Simulation summary

gaseous AlH3(NH3)⁺, doublet, cation of: amminetrihydridoaluminium by ωB97X-D3(BJ) -> highest spin population (Hirshfeld) on one monatomic H ligand of the Al center 0.32, sum of Hirshfeld atomic spin populations over the NH3 ligand 0.02